Simulation summary

Task: estimate the EAM (force field) result for Pd5PtCu4 (P2/m).
Answer: incompressibility 170 GPa

Q: What does PET-OMat-S (machine-learned potential) give for Nb5Cu (P4/mmm)?
A: The incompressibility is 169 GPa.

Q: What does SevenNet-0 (machine-learned potential) give for Hg2Zn3Se5 (Imm2)?
A: The incompressibility is 49 GPa.

Q: What does PET-MAD-S 1.6+D3(BJ) (machine-learned potential) give for Sb6S4Te5 (Cm)?
A: The incompressibility is 28 GPa.